Within r²SCAN, a (010) slab of Zn4Ca3Si4 (#71) (Zn4Ca3Si4 termination above Zn4Ca3Si4) is found to have a surface energy of 1.1 J/m².

A (210) slab of NaCl-type HgTe (half a layer of HgTe termination above HgTe) was studied in r2SCAN+rVV10, where its surface energy equals 0.5 J/m².

Within r²SCAN, a (100) slab of Al2Ca3N4 (#15) (half a layer of Ca termination above CaN) is found to have a surface energy of 1.1 J/m².

Within r²SCAN, a (001) slab of W4Gd2O15 (#14) (O termination above Gd and O) is found to have a surface energy of 0.9 J/m².

Within r2SCAN+rVV10, a (100) slab of Sc2YTe4 (#12) (half a layer of Y termination above Te) is found to have a surface energy of 0.9 J/m².

The (211) surface of YMoB4 (Pbam) (ending in YMoB4 over YMoB4) was studied in r²SCAN, where its surface energy equals 2.5 J/m².

Within r²SCAN, a (130) slab of Cr3C2 (#63) (Cr termination above C) is found to have a surface energy of 2.0 J/m².

The (101) surface of TiWCu (P4/nmm) (ending in WCu over Ti) was studied in r²SCAN, where its surface energy equals 2.9 J/m².

The (100) surface of Ba3ScBi3 (P21/c) (ending in BaBi over Ba) was studied in r2SCAN+rVV10, where its surface energy equals 0.6 J/m².

Within r2SCAN+rVV10, a (10-1) slab of InBi2S4Cl (#12) (S termination above S and Bi) is found to have a surface energy of 0.3 J/m².

A (110) slab of InNi4Y (#216) (half a layer of Ni termination above YNi2In) was studied in r²SCAN, where its surface energy equals 1.8 J/m².

The (001) surface of CaRu2GeC (Cmcm) (ending in half a plane of CaGe over Ru) was studied in r²SCAN, where its surface energy equals 1.6 J/m².